r2SCAN gives a (010) slab of V2FePt3 in Cmmm (11.3 Å film) (remark: not the ground state; doubtful: the run may have ended in a false, metastable or unconverged electronic or spin state) a density of states within about 0.2 eV of the Fermi level of 0.864 states/eV per atom and a spin polarisation near the Fermi level of 13.38 %.